First-principles data

bare (10-10) face of GaN, surface Ga atom (bonded to 3 N, and to N of the adsorbate; level with the adsorbate-free surface's top heavy atom) beside intact adsorbed NH3, coverage 1.01 per nm²; PBEsol ΔSCF on r2SCAN+rVV10 geometries (remark: its lab check passed, but had no case like this; its calibration, in a metal, may not carry over); Ga 2p3/2 core-level binding energy (CLBE, from the surface's pre-adsorption vacuum level, aligned to one measured peak): 1121.84 eV